First-principles data

According to HSE, a complex of a substitutional P impurity at the N site and a substitutional Fe impurity at the Ga site in wurtzite gallium nitride in P63mc (charge +1, spin 2, about C3v symmetry, nucleus: Ga with 4 N at 1.92 to 1.98 Å, 2.91 Å from the atom with the most spin, mean of 3 alike) (remark: may be spin-contaminated; the isotropic part lacks core polarization) has a ⁶⁹Ga A-tensor eigenvalue of least magnitude of 5.98 MHz, a gallium-69 hyperfine parameter along the principal axis of second-strongest coupling of 6.55 MHz and a ⁶⁹Ga A-tensor eigenvalue of largest magnitude of 8.68 MHz.